At the RPBE-D3//r²SCAN+rVV10 level, HfCl4/GaSb(110), clean surface (non-dissociative adsorption, θ = 0.63 nm⁻²) (remark: the same calculation in r2SCAN+rVV10 missed its lab check) shows an E_slab+ads − E_slab − E_ads,free of -0.84 eV.
At the HSE06-D3//r²SCAN+rVV10 level, WOCl4 on the 2×1 reconstructed Si(100) surface terminated by one H per dimer atom (non-dissociative adsorption, θ = 0.85 nm⁻²) (remark: not checked against measurements; the gap nearly closes, so it's sensitive to the cell and method) shows an E_slab+ads − E_slab − E_ads,free of -0.93 eV.
According to r²SCAN+rVV10//rev-vdW-DF2, HF adsorbed on Si-terminated Mo5Si3(110) (remark: the same calculation in rev-vdW-DF2 missed its lab check) has a chemisorption or physisorption energy (negative if bound) of -0.22 eV.
According to rev-vdW-DF2//r²SCAN+rVV10, adsorbed SiCl2 on a fluorinated monoclinic HfO2 (-111) surface carrying 18.3 F atoms per nm² (non-dissociative adsorption, θ = 0.76 nm⁻²) (remark: not checked against measurements; the surface is metastable, as it has a lower form) has an E_slab+ads − E_slab − E_ads,free of -0.38 eV.
According to r²SCAN+rVV10, BuNH2 adsorbed on amorphous SiO2 with 4.1 OH per nm² (non-dissociative adsorption, θ = 0.69 nm⁻²) (remark: this method missed its lab check; one small patch, and a learned potential made the glass; the surface is metastable, as it has a lower form) has an E_slab+ads − E_slab − E_ads,free of -1.31 eV.
At the rev-vdW-DF2 level, O2 on the Si-terminated IrSi(011) surface (axes b < a < c) (remark: this method missed its lab check; some starts fell apart, so it may be short-lived) shows a chemisorption or physisorption energy (negative if bound) of -2.23 eV and an E_f (vs. H2O(g), H2(g)) of 2.62 eV.
At the vdW-DF2 level, RuO4/O-terminated TiN(111), O filling the next N layer, one in three O bearing H (non-dissociative adsorption, θ = 1.08 nm⁻²) (remark: not checked against measurements; partly dissociated, with a bond stretched by over 18%; an idealized termination; a bond of the surface opens) shows an E_slab+ads − E_slab − E_ads,free of -4.83 eV.
At the rev-vdW-DF2 level, SF6/RuAl(110), clean surface (non-dissociative adsorption, θ = 1.00 nm⁻²) (remark: the same calculation in r2SCAN+rVV10 missed its lab check; at best metastable, as a reacted form is lower in r2SCAN+rVV10) shows an E_slab+ads − E_slab − E_ads,free of -0.21 eV.
According to rev-vdW-DF2, SiF4 adsorbed on Si-terminated tetragonal MoSi2(112) precovered with 7.3 Si per nm² (1.24 nm² cell) (remark: this method missed its lab check on clean surfaces; the search may have missed a lower arrangement of the layer) has a chemisorption or physisorption energy (negative if bound) of -0.26 eV and a change in adsorption energy relative to the clean surface (positive = weaker binding) of -0.04 eV.
According to r²SCAN+rVV10, atomic Cl adsorbed on bare α-Al2O3(1-102) (coverage 0.82 per nm²) (remark: not checked against measurements) has an E_slab+ads − E_slab − E_ads,free of -1.53 eV and an Ead referenced to 0.5 Cl2 of -0.23 eV.
According to r²SCAN+rVV10, benzotriazole adsorbed on bare CoSi2(111), ending in a Si-Co-Si trilayer (coverage 0.91 per nm², intact) (remark: not checked against measurements) has an E_slab+ads − E_slab − E_ads,free of -1.53 eV.
At the optB88-vdW//rev-vdW-DF2 level, Al(iPr-amd)(C2H5)2 on the Al/Co-terminated CoAl(110) surface (iPr-amd: N,N'-diisopropylacetamidinate) (remark: the same calculation in rev-vdW-DF2 missed its lab check; some starts fell apart, so it may be short-lived) shows a chemisorption or physisorption energy (negative if bound) of -1.46 eV and a reaction energy to form it from solid aluminum and gaseous CH4, NH3 and H2 of 6.40 eV.
At the RPBE-D3//r²SCAN+rVV10 level, H2S on clean anatase TiO2(101) (non-dissociative adsorption, θ = 0.86 nm⁻²) (remark: not checked against measurements) shows an E_slab+ads − E_slab − E_ads,free of -0.64 eV.
At the rev-vdW-DF2//r²SCAN+rVV10 level, HI on 2×1-reconstructed Si0.5Ge0.5(100) with both atoms of each dimer capped by one H (non-dissociative adsorption, θ = 0.82 nm⁻²) (remark: not checked against measurements; one random arrangement of the alloy) shows an E_slab+ads − E_slab − E_ads,free of -0.20 eV.
At the vdW-DF2 level, 3-hexyne adsorbed on Co(0001), with a full layer of H in fcc hollows (coverage 1.19 per nm², intact) (remark: not checked against measurements; at best metastable, as a reacted form is lower in r2SCAN+rVV10) shows an E_slab+ads − E_slab − E_ads,free of 0.34 eV.
According to rev-vdW-DF2//r²SCAN+rVV10, hexafluoroacetylacetone (enol) adsorbed on AlN(0001), with NH2 on three in four of the top Al atoms and NH3 on the rest (non-dissociative adsorption, θ = 1.00 nm⁻²) (remark: not checked against measurements; the slab has an unscreened polarization field; at best metastable, as a reacted form is lower in r2SCAN+rVV10) has an E_slab+ads − E_slab − E_ads,free of -0.57 eV.
According to rev-vdW-DF2, AlI adsorbed on Mo(111) (remark: this method missed its lab check) has a chemisorption or physisorption energy (negative if bound) of -3.83 eV and a formation energy relative to Al(s), HI(g) and H2(g) of -3.34 eV.
At the RPBE//rev-vdW-DF2 level, HF adsorbed on Ni-terminated δ-Ni2Si(100) (axes b < a < c) (remark: the same calculation in rev-vdW-DF2 missed its lab check) shows a chemisorption or physisorption energy (negative if bound) of -0.06 eV.
According to RPBE//rev-vdW-DF2, HI on Ir(111) (remark: the same calculation in rev-vdW-DF2 missed its lab check; some starts fell apart, so it may be short-lived) has a chemisorption or physisorption energy (negative if bound) of -0.08 eV.
According to RPBE//rev-vdW-DF2, C2H2 on Rh(111) with 15.9 preadsorbed Zn atoms per nm² (1.01 nm² of surface per periodic cell) (remark: the same calculation in rev-vdW-DF2 missed its lab check on clean surfaces) has a chemisorption or physisorption energy (negative if bound) of 0.04 eV and a change in adsorption energy relative to the clean surface (positive = weaker binding) of 2.14 eV.
At the RPBE//rev-vdW-DF2 level, SiF3N(CH3)2 adsorbed on Si-terminated tetragonal WSi2(112) (remark: the same calculation in rev-vdW-DF2 missed its lab check) shows a chemisorption or physisorption energy (negative if bound) of 0.21 eV and a formation energy referenced to gas-phase CH4, NH3, SiH4, HF and H2 of -1.44 eV.
According to rev-vdW-DF2, HF adsorbed on the clean Nb(110) surface (non-dissociative adsorption, θ = 0.81 nm⁻²) (remark: the same calculation in r2SCAN+rVV10 missed its lab check; at best metastable, as a reacted form is lower in r2SCAN+rVV10) has an E_slab+ads − E_slab − E_ads,free of -0.33 eV.
At the RPA+rSE@PBEsol//r²SCAN+rVV10 level, HfCl4 adsorbed on bare monoclinic ZrO2(-111) (coverage 0.75 per nm², intact) (remark: not checked against measurements; partly dissociated, with a bond stretched by over 18%) shows an E_slab+ads − E_slab − E_ads,free of -3.52 eV.
At the ωB97M-V//r²SCAN+rVV10 level, PH3 on an unpassivated Ge(100) wafer surface, p(2×2) with buckled dimers (non-dissociative adsorption, θ = 0.78 nm⁻²) (remark: the same calculation in r2SCAN+rVV10 missed its lab check) shows an E_slab+ads − E_slab − E_ads,free of -1.00 eV.
At the r²SCAN+rVV10 level, TiCl4 adsorbed on bare W(110) (coverage 0.88 per nm², intact) (remark: this method missed its lab check; at best metastable, as a reacted form is lower in r2SCAN+rVV10) shows an E_slab+ads − E_slab − E_ads,free of -3.78 eV.
According to HSE06-D3//r²SCAN+rVV10, HfCp2Me2 adsorbed on bare monoclinic WO3(001) (coverage 0.92 per nm², intact) (remark: not checked against measurements; at best metastable, as a reacted form is lower in r2SCAN+rVV10) has an E_slab+ads − E_slab − E_ads,free of -1.32 eV.
According to vdW-DF2, HfBr4 adsorbate on a bare β-Mo2N(001) slab (non-dissociative adsorption, θ = 0.69 nm⁻²) (remark: the same calculation in r2SCAN+rVV10 missed its lab check; the surface is metastable, as it has a lower form) has an E_slab+ads − E_slab − E_ads,free of -2.65 eV.
According to r²SCAN+rVV10, H2/β-Si3N4(0001) with 6.0 F nm⁻² and 6.0 NH nm⁻² (non-dissociative adsorption, θ = 0.67 nm⁻²) (remark: not checked against measurements) has an E_slab+ads − E_slab − E_ads,free of -0.07 eV.
According to rev-vdW-DF2//r²SCAN+rVV10, HNMe2 adsorbed on hydroxylated β-Ga2O3(010), with 5.8 terminal OH and 5.8 bridging OH per nm² (non-dissociative adsorption, θ = 0.73 nm⁻²) (remark: not checked against measurements) has an E_slab+ads − E_slab − E_ads,free of -1.10 eV.
At the optB88-vdW//rev-vdW-DF2 level, H2O* on Ru(10-15) at an acac precoverage of 1.8 nm⁻² (1.69 nm² cell, acac: acetylacetonate) (remark: the same calculation in rev-vdW-DF2 missed its lab check on clean surfaces) shows a chemisorption or physisorption energy (negative if bound) of -1.21 eV.
At the RPBE-D3//r²SCAN+rVV10 level, acetic acid adsorbed on hydroxylated bixbyite Y2O3(111), with 3.1 bridging OH per nm² (non-dissociative adsorption, θ = 0.52 nm⁻²) (remark: not checked against measurements; at best metastable, as a reacted form is lower in r2SCAN+rVV10) shows an E_slab+ads − E_slab − E_ads,free of -0.85 eV.
At the rev-vdW-DF2//r²SCAN+rVV10 level, atomic F adsorbed on bare rutile GeO2(110) (coverage 0.93 per nm²) (remark: not checked against measurements; a self-trapped state could be lower; the gap nearly closes, so it's sensitive to the cell and method; depends on the slab's thickness) shows an E_slab+ads − E_slab − E_ads,free of -2.67 eV and an Ead referenced to 0.5 F2 of -1.49 eV.